First-principles data

According to GGA-PBE, the (11-20) surface of MgZnSSe (space group R3m) (4.0 Å film) has a valence band maximum below the vacuum level of 6.29 eV.